DFT results

r2SCAN+rVV10 gives Ag2BiIO6 (#146) an enthalpy of formation of -0.55 eV/atom.

r2SCAN meta-GGA predicts that CoGa6O (R-3m) has an enthalpy of formation of -0.31 eV/atom.

r2SCAN meta-GGA predicts that GeN3Ta (#166) has an enthalpy of formation of -0.64 eV/atom.

r2SCAN meta-GGA predicts that Cr2GaGe (#63) has an enthalpy of formation of -0.01 eV/atom.

r2SCAN meta-GGA predicts that CsRbSi4Sr (#146) has an enthalpy of formation of -0.24 eV/atom.

r2SCAN meta-GGA gives Al2O5Sr2 (#61) an enthalpy of formation of -3.24 eV/atom.

r2SCAN meta-GGA predicts that CrMn2Pd13Zr2 (#189) has an enthalpy of formation of -0.47 eV/atom.

r2SCAN meta-GGA predicts that Ba6Si (#148) has an enthalpy of formation of -0.10 eV/atom.

r2SCAN meta-GGA predicts that Fe2Ga2Ge3 (#38) has an enthalpy of formation of 0.01 eV/atom.

r2SCAN+rVV10 predicts that O4Pb5 (#57) has an enthalpy of formation of -1.11 eV/atom.

r2SCAN meta-GGA gives CaIr3 (#194) an enthalpy of formation of -0.32 eV/atom.

r2SCAN meta-GGA predicts that Be2H6Mg (#15) has an enthalpy of formation of -0.13 eV/atom.